Within DFT-HSE06, the $\mathrm{In_{Ge}}$–$\mathrm{S_{Ge}}$ center in germanium-I (experimental lattice constants, 0 charge state, S = 1/2, approximate C_3v symmetry) (remark: the cell is far too small for this state; sensitive to the k-mesh) is found to have a net spin on all the Ge atoms of 0.94 electrons, a net spin on all the In atoms of 0.01 electrons and a net spin on all the S atoms of 0.05 electrons.
Within r2SCAN+rVV10, the band of the Ir-C stretch of CH2 bonded to C and Ir (one mode per cell) at the reacting site after the step Ru(EtCp)2 → C14H17Ru* + H* (Ru(EtCp)2 dissociates at a C-H bond of an ethyl's CH3) on Ir(111)-(2×2)-O (fcc hollow, 1/4 ML) (lateral cell size 1.0 nm²) (remark: such values missed their lab check in r2SCAN+rVV10; the product may have lower forms) is found to have a harmonic wavenumber of 548 cm-1.
the gas-phase dissociative ionization e⁻ + MoCl4(OMe) → MoCl3(OMe) + Cl⁺ + 2 e⁻ was studied in CCSD(T)//ωB97X-D3(BJ) (remark: not checked against measurements; some of this molecule's thresholds have a large triples correction), where its thermochemical threshold energy at 0 K equals 15.30 eV.
Within ωB97M-V/C-PCM//B3LYP-D4, Si–N bond cleavage in Si(NH$_{2}$)$_{2}$F-N(SiH$_{3}$)$_{2}$ (a silicon nitride cluster model) by OH⁻ with N(CH$_{3}$)$_{4}$⁺ in aqueous solution (microsolvated by 3 additional H2O, c(preassociated etchant) = 1 mol/L, associative path) (remark: this method missed its lab check) is found to have a Gibbs energy of the reactant complex relative to the separated reactants (25 °C) of 37.2 kJ/mol, a Gibbs energy of the first transition state relative to the separated reactants (Si-O forms and H transfer, 25 °C) of 38.2 kJ/mol, a Gibbs energy of the intermediate relative to the separated reactants (adduct, 25 °C) of -19.3 kJ/mol, a Gibbs energy of the second transition state relative to the separated reactants (Si-N breaks and H transfer, 25 °C) of 38.6 kJ/mol and a Gibbs energy of the product complex relative to the separated reactants (25 °C) of -34.5 kJ/mol.
A Ga atom (bonded to 5 O; 3.11 Å from the defect) at an O vacancy (charge 0; the missing O was bonded to 3 Ga; nearest metals Ga at 1.4 Å, Ga at 1.7 Å, Ga at 2.8 Å, Ga at 3.1 Å and Ga at 3.3 Å) in amorphous indium-gallium oxide (1:5 In:Ga) was studied in DFT-r2SCAN (remark: not checked against measurements; a learned potential made the glass; includes a lasting rearrangement of the glass; with the core hole its sign may differ), where its initial-state Ga 1s binding-energy shift (relative to its element's mean in the defect-free film) equals -0.15 eV and its initial-state Ga 1s binding-energy shift (relative to the same atom without the defect) equals -0.06 eV.
Within r2SCAN on HSE06 geometries, C on O's site next to Nb on Hf's site in monoclinic HfO2 (P21/c) (charge +2, spin 1/2, on the O site with 3 Hf at a mean 2.08 Å, about C1 symmetry, nucleus: Nb with 6 O at 1.99 to 2.19 Å and 1 C at 2.02 Å, part of the defect, 2.02 Å from the atom with the most spin) (remark: transition-metal guests' couplings missed their lab check; the orbital term is left out, and may be large; in a test radical the isotropic part was over 25% off the all-electron value) is found to have an axial ⁹³Nb hyperfine coupling b (A∥ = a + 2b) of -12.2 MHz.
Within DFT (LDA), (Zn, Ti)-codoped w-Al$_{0.67}$Sc$_{0.33}$N with Zn on 8.33% and Ti on 8.33% of cation sites (zero stress, single Al$_{24}$Sc$_{16}$Ti$_{4}$Zn$_{4}$N$_{48}$ SQS, homogeneous polarization switching via the nonpolar h-BN-like phase) (remark: not checked against measurements) is found to have a switching barrier of 13.5 meV per formula unit, an energy of the reversed state relative to the start, with the dopants left in place of 8.9 meV per formula unit and a spontaneous polarization (half the charge switched along c) of 88.3 μC/cm².
Within DFT-r2SCAN, cobalt monoaluminide (Pm-3m, #221) (sheared along [11-1] on (123), cell otherwise free to relax) is found to have a shear modulus (at small strain) of 125 GPa.
Within harmonic transition-state theory on RPBE//rev-vdW-DF2, HCHO* → HCO* + H* on Cp-precovered Rh(111) (1.9 Cp/nm²) (simulation cell of 1.57 nm² in the surface plane) (remark: any barrier to entering the layer is left out) is found to have a log10 of the reaction probability per collision from the gas (300 °C, if the layer doesn't block it) of -2.7.
Within HISS, Au on Ti's site in rutile TiO2 (P42/mnm) (net spin 0 μB at charge +1 and 1 μB at charge 0) (remark: one charge is never the lowest (negative U); depends on the cell's size; a lower state was found; such barriers missed their lab check, and real ones can be far lower) is found to have a Marcus capture barrier (electron capture at charge +1) of 0.12 eV.
A C atom (bonded to H, N and C; one of 2 alike) of intact adsorbed pyridine on hydroxylated wurtzite ZnO(0001) with a bridging OH density of 5.6 × 10¹⁴ cm⁻² (at a coverage of 0.92/nm²) was studied in PBEsol ΔSCF on r2SCAN+rVV10 geometries (remark: not checked against measurements; the slab has an unscreened polarization field; a bond of the surface opens; less sure, as electrons probably drifted into a level that the hole pulls down), where its core-level C 1s binding-energy shift (relative to C bonded to H, N and C in gaseous pyridine) equals -1.61 eV.
Within harmonic transition-state theory on RPBE//rev-vdW-DF2, the reaction Ni(EtCp)2* → Ni(cyclo[C(CHCH3)CHCHCHCH])(EtCp)* + H* on Ni/Si-terminated NiSi(111) precovered with 1.3 (EtCp) per nm² (1.54 nm² cell) (remark: any barrier to entering the layer is left out) is found to have a log10 of the reaction probability per collision from the gas (300 °C, if the layer doesn't block it) of -10.9.
the gas-phase dissociative electron attachment e⁻ + ScCl2(NHtBu) → ScCl2⁻ + NHtBu was studied in ωB97M-V//ωB97X-D3(BJ) (remark: not checked against measurements), where its thermochemical threshold energy at 0 K equals 2.56 eV.
Within r2SCAN+rVV10, a free-standing (011) film of 8 cation layers cut from polar orthorhombic (Pca21) ZrO2 (polar axis c, with 3 H2O taken up on each face and 1 × (H⁺ taken off on the positive face and H⁺ added on the negative face) per 38 Å² cell) (remark: not checked against measurements; the bare film is only metastable; some molecules are loosely bound and turn easily; sensitive to the arrangement of H) is found to have a change in ionisation energy from the bare film (from the bulk band edge, mean of both faces) of 0.21 eV.
the reaction Si3H8* + Cl* → SiH3SiH2SiH2* + HCl* on Si-terminated NiSi2(111) precovered with 8.7 Cl per nm² (1.15 nm² cell) was studied in r2SCAN+rVV10//rev-vdW-DF2 (remark: the same calculation in rev-vdW-DF2 missed its lab check on clean surfaces' barriers; the barrier may be too high, as the path starts above the reactants' lowest state; the surface itself rearranges; the layer rearranges into a higher form than its reference, and a lower one may exist; only an estimate, as no saddle converged), where its energy of the transition state less that on the clean surface, both relative to the gas equals 2.62 eV.
Within PBEsol ΔSCF on HSE06 geometries, an O atom (bonded to 4 Zr at 2.18 to 2.44 Å; 4.6 Å from the defect's centre; 5.4 Å into the amorphous ZrO2 from the other interface) at an O vacancy (charge +1; spin moment 1 μB; 5.6 Å into the amorphous ZrO2 from the interface) in a stack of non-crystalline ZrO$_{2}$ layer over a non-crystalline Al$_{2}$O$_{3}$ underlayer (remark: atoms' shifts narrowly missed their lab check; one small model of the interface; the mean of any spin-split line; includes a wider rearrangement of the stack) is found to have a core-level O 1s binding-energy shift (relative to the same atom without the defect) of 0.09 eV.
the reaction Pt(CH3)2(CO)2* → Pt(CH3)2(CO)* + CO* on Si-terminated PtSi(011) (axes b < a < c) precovered with 5.7 Cl per nm² (1.58 nm² cell) was studied in harmonic transition-state theory on RPBE//rev-vdW-DF2 (remark: the surface itself rearranges; may be too fast, as any rise to the separated fragments isn't counted; the reactant is unbound in this method, so this means little), where its log10 of the forward rate constant in s⁻¹ (200 °C) equals -4.2, its log10 of the forward rate constant in s⁻¹ (300 °C) equals -1.1 and its log10 of the forward rate constant in s⁻¹ (400 °C) equals 1.1.
Within DD-PBE0 on r2SCAN+rVV10 geometries, a perovskite SrTiO$_{3}$/SrZrO$_{3}$ (001) superlattice (1 then 3 cation planes per repeat, zero-stress cell, Pc (No. 7)) (remark: not checked against measurements) is found to have a calculated band gap of 4.9 eV.
Within r2SCAN on r2SCAN+rVV10 geometries, a Ni atom (in C3NiO3; bonded to 3 C, and to O of the surface) of the adsorbed product of the step Ni(CO)4 → Ni(CO)3* + CO on (0001)-oriented α-Al$_{2}$O$_{3}$ with its surface hydroxylated to 15.3 bridging OH per nm² (at a coverage of 0.73/nm²) (remark: the product may have lower forms) is found to have a Bader charge of Ni (ground state) of 0.57 e, a Bader charge of Ni (with the core hole, counting its charge) of 0.68 e and an adsorbate's gain of Bader electrons with the core hole (which overstates the charge transfer) of 0.14.
Within r2SCAN+rVV10, the reaction O-H* + O-InEt2* → (O)2InEt* + C2H6 (later ligand exchange; following O-H* + InEt3 → O-InEt2* + C2H6; the grafted In is bonded to one O and one OH of the surface) on a-SiO$_{2}$ surface with an areal OH density of 4.1 × 10¹⁴ cm⁻² (periodic cell with a 1.45 nm² cross section) (remark: one patch of a glass that a learned potential made) is found to have a length of the new In-O bond in the product of 2.00 Å.
Within r2SCAN+rVV10, a Si dangling bond (backed by two Si and one O) near the interface of HfSiO4 on Si(001) (0.7 Å into the Si from interface 1, the upper (001) face of Si against HfSiO4, total charge 0, reaction: among the atoms of Si• + HCl, a step that breaks O-Hf and O-H and forms Si-H and Si-Cl) (remark: one path at one site in one model; a more direct path may be much lower; not checked against measurements) is found to have an energy of the transition state relative to the neutral dangling bond alone and HCl in the gas of 0.72 eV.
Within RPBE on rescaled r2SCAN geometries, an isolated [110] nanowire with a diameter of 0.64 nm, made of trimolybdenum silicide (Pm-3n, #223) (modeled as a periodic Mo$_{11}$Si$_{4}$ cell of 15 atoms) (remark: functionals differ widely on its moments; its moments gain little, and may vanish with more k-points) is found to have a density of states at the Fermi level of 0.926 states/(eV atom).
Within DFT-r2SCAN, an O atom (bonded to 2 Ga and 1 Zn; 3.33 Å from the defect) at interstitial H (charge +1; as a hydroxyl; nearest metals Ga at 2.4 Å, Zn at 2.5 Å, In at 2.6 Å, In at 3.1 Å and Zn at 3.1 Å) in a-InGaZnO$_{4}$ (cooling rate 3 K/ps) (remark: not checked against measurements; a learned potential made the glass; without the cell's charged background, about 0.2 eV higher per unit of positive charge; with the core hole its sign may differ) is found to have an initial-state O 1s binding-energy shift (relative to its element's mean in the defect-free film) of 0.84 eV and an initial-state O 1s binding-energy shift (relative to the same atom without the defect) of 0.06 eV.
The $\mathrm{In_{Ga}}$–$\mathrm{Mn_{Ga}}$ center in wurtzite gallium(III) nitride (charge +1, spin 3/2, about C1 symmetry, nucleus: Ga with 4 N at 1.93 to 2.01 Å, 3.18 Å from the atom with the most spin) was studied in DFT-HSE06 (remark: the isotropic part lacks core polarization), where its principal ⁶⁹Ga hyperfine value (smallest in size) equals 17.6 MHz, its principal ⁶⁹Ga hyperfine value (middle in size) equals 17.8 MHz and its principal ⁶⁹Ga hyperfine value (largest in size) equals 20.9 MHz.
Within r2SCAN+rVV10, Ag₁ on 3% biaxially strained (tensile) monolayer MoS$_{2}$ (remark: this method missed its lab check on barriers) is found to have a hopping diffusion barrier in the easiest direction of 0.069 eV.
Within DFT-r2SCAN, a Ga atom (bonded to 4 O; 2.67 Å from the defect) at interstitial H (charge +1; as a hydroxyl; nearest metals Ga at 2.5 Å, Zn at 2.6 Å, Ga at 2.7 Å, In at 2.7 Å and In at 2.8 Å) in In-Ga-Zn oxide (amorphous, 1:1:2 metal atomic ratio) (remark: such values missed their lab check; a learned potential made the glass; includes a lasting rearrangement of the glass) is found to have a quadrupole coupling C_Q of ⁷¹Ga of 16.1 MHz and a field-gradient asymmetry η of 0.76.
The $\mathrm{Mg_{Hf}}$–$\mathrm{Va_{O}}$ center in ordered Hf$_{0.5}$Zr$_{0.5}$O$_{2}$ (Pc, #7) (O site, 2 Hf + 1 Zr neighbours at a mean 2.11 Å, net moment 1 μB at charge +1 and 0 μB at charge 0) was studied in DFT-HSE06 (remark: one charge is never the lowest (negative U); the host also self-traps holes; such energies were too low in their lab check), where its vertical photoionization energy (hole release from charge +1) equals 2.14 eV.
Within HSE06 on r2SCAN geometries, an O atom (bonded to 1 In and 2 Ga; 2.74 Å from the defect) at an O vacancy holding two H (charge 0; as two H on metals; the missing O was bonded to 1 In, 1 Ga and 1 Zn; nearest metals Ga at 1.8 Å, Zn at 1.9 Å, In at 2.2 Å, Ga at 3.2 Å and Ga at 3.5 Å) in In-Ga-Zn oxide (amorphous, 3:2:1 metal atomic ratio) (remark: such values missed their lab check; a learned potential made the glass) is found to have a quadrupole coupling C_Q of ¹⁷O of 5.48 MHz.
Within rev-vdW-DF2//r2SCAN+rVV10, the reaction Mn(SCH3)* + Cl* + CH3SH(g) → Mn(SCH3)2* + HCl(g) at a top Mn atom (originally bonded to 5 Cl) on MnCl$_{2}$ surface with (10-14) orientation (lateral cell area of 1.58 nm²) (remark: not checked against measurements) is found to have a reaction energy of the ligand's uptake of 0.34 eV.
Within DFT-r2SCAN, the (10-10) facet of Ni$_{2}$Al$_{3}$ (P-3m1, #164) (D513 structure, 17.3 Å slab, cut between atomic planes 1.16 Å apart, with Al outermost on one side and Ni and Al on the other, reconstructed in a cell of 6.30 × 6.30 Å at 101°, on the side cut with Ni and Al outermost, for the Al atom 0.26 Å below the outermost atom) is found to have a Bader charge of 1.43 e and a shortest Al-Ni distance of 2.36 Å.
Within r2SCAN molecular dynamics, the recoil ejection of N from the surface of β-phase Si$_{3}$N$_{4}$(0001) functionalized with 6.0 NH$_{2}$ nm⁻² and 6.0 NH nm⁻² (kick along the outward normal to the N atom, which has 3 N-Si bonds to the surface and lies 2.10 Å below the highest atom, 1.50 nm² cell at 0 K, one trajectory after a recoil of 13.11 eV, the departing fragment being the kicked atoms with any ligands that hung on them, less any that have broken away) is found to have a force pulling the departing fragment back (at 4.08 fs) of 5.48 eV/Å, a force pulling the departing fragment back (at 8.67 fs) of 9.21 eV/Å, a force pulling the departing fragment back (at 13.68 fs) of 8.09 eV/Å, a force pulling the departing fragment back (at 23.83 fs) of 1.56 eV/Å, a force pulling the departing fragment back (at 38.83 fs) of 1.06 eV/Å and a force pulling the departing fragment back (at 67.33 fs) of 0.49 eV/Å.
The recoil ejection of F from the surface of initially bare MgO(100), then modified (O replaced by 2 F: 2.8 per nm²) (kick along the outward normal to the F atom, which has 4 F-Mg bonds to the surface and lies 2.01 Å below the highest atom, 1.41 nm² cell at 0 K, one trajectory after a recoil of 17.41 eV) was studied in r2SCAN molecular dynamics, where its force pulling the F back (at 4.09 fs) equals 3.61 eV/Å, its force pulling the F back (at 8.42 fs) equals 7.11 eV/Å, its force pulling the F back (at 12.45 fs) equals 6.79 eV/Å, its force pulling the F back (at 17.79 fs) equals 3.09 eV/Å, its force pulling the F back (at 24.25 fs) equals 2.20 eV/Å and its force pulling the F back (at 29.97 fs) equals 1.98 eV/Å.